DFT results

## AgAl₇ in P4/mmm, neutral vacancy on the aluminum sublattice (site 1 of 4), 32-atom supercell
DFT-PBEsol results
average DOS within approximately ±0.4 eV of the Fermi level: 0.385 states/eV per atom

## La6Sb5Se in C2/m, Y substituting for La (site 1 of 2), 1 in 18
hybrid DFT (HSE06) results
average DOS within approximately ±0.4 eV of the Fermi level: 0.195 states/eV per atom

## InOTi₃ in Cmcm
SevenNet-0 (machine-learned potential) results
atomic volume: 15.1 Å³/atom

## (11-20)-oriented CaGeO₆Se surface in P312, slab thickness = 9.8 Å
HISS+SOC results
ionization potential (IP): 9.10 eV

## fluorite-type CoSi2 in Fm-3m, Rh substituting for Si, 1 in 16
DFT (r2SCAN) results
average DOS within approximately ±0.4 eV of the Fermi level: 0.334 states/eV per atom

## (11-20)-oriented AcBi₂Li₂Rb surface in P-3m1, slab thickness = 7.3 Å
BEEF-vdW results
ionization potential (IP): 3.64 eV

## PbHfO3 in C2/m, (110) surface, 3.7 Å film
DFT-PBEsol results
ionization potential (IP): 5.48 eV

## MnFe3Co2 in Cmmm, (010) surface, 11.9 Å film
DFT (r2SCAN) results
total magnetic moment per atom: 2.53 μB per atom

## (001)-oriented Br₇Mn₂Rb₃ surface in I4/mmm, slab thickness = 13.6 Å
PBEsol+DMFT results
remark: not the ground state
calculated bandgap energy: 3.68 eV

## double perovskite Ba2MoNiO6 in Fm-3m
PBEsol+DMFT results
remark: not the ground state
largest lasting magnetic moment of any d shell in the paramagnetic regime: 1.863 Bohr magnetons
largest instantaneous d-shell moment m_inst: 1.908 Bohr magnetons

## As₅Ga₅InP in Cm
PBE0@PBE results
calculated bandgap energy: 1.76 eV

## cinnabar-type HgSe in P3₂21, chlorine substituting for selenium, 1/12 substitution
r2SCAN+D3(BJ) results
substitution energy: 0.06 eV

## Al₄Cu₅ in I4/mmm
DFT-PBEsol results
elastic constant C33: 190.8 GPa
elastic constant C44: 44.24 GPa
ν_H: 0.364
speed of sound (longitudinal, polycrystalline): 5.437 km/s
v_t (polycrystal): 2.516 km/s
θ_D^el: 360.5 K

## (001)-oriented In₂IrO₆ surface in Pnnm, slab thickness = 8.7 Å
PET-MAD-S 1.6 (machine-learned potential) results
surface energy γ: 1.49 J m⁻²

## (10-10)-oriented Al₃Co₂PtZr₃ surface in P-62m, slab thickness = 12.0 Å
HSE03 results
E_vac − E_F: 3.81 eV

## Cu4In3Sn in Pmm2, Ga substituting for In (site 2 of 3), 1 in 12
PET-OMAD-S (machine-learned potential) results
substitution energy: 0.02 eV